Simulation summary

tetragonal Sr2Ir2GaSi (P4mm, tetragonal) by PET-OMAD-S (machine-learned potential) → energy of formation -0.63 eV per atom
ScZrRuCo (P4mm), +1.2% biaxial strain in the (100) plane by PET-OMat-S (machine-learned potential) (remark: without LO-TO splitting) → top optical phonon 286 cm⁻¹
trigonal Sc2PdAl6 (P-3m1, trigonal), at the lattice parameters of Y2PdAl6 by LDA → calculated band gap 0.00 eV
monoclinic ordered InP0.25As0.25Sb0.5 (Cm, monoclinic) by PBEsol → density of states within about 0.4 eV of the Fermi level 0.072 states/eV per atom, shear modulus (Hill average) 23.14 GPa, Young's modulus (Hill average) 60.10 GPa, Poisson's ratio (Hill average) 0.298, Vickers hardness (empirical estimate) 3.494 GPa, longitudinal speed of sound in a polycrystal 3.832 km/s
PdTe2 (P-3m1), -0.75% uniaxial strain along [0001] by r2SCAN (remark: without LO-TO splitting) → top optical phonon 179 cm⁻¹
cubic PrFe2 (Fd-3m, cubic) by LDA (remark: doubtful) → net moment 0.25 μB per atom
tetragonal Zr2CuSn (P4/mmm, tetragonal) by HSE12s → calculated band gap 0.00 eV
tetragonal TaPt6Al (P4/mmm, tetragonal) by PBEsol → elastic constant C33 375.4 GPa, elastic constant C44 132.3 GPa, Poisson's ratio (Hill average) 0.318, longitudinal speed of sound in a polycrystal 4.672 km/s, transverse speed of sound in a polycrystal 2.416 km/s, elastic Debye temperature 326.4 K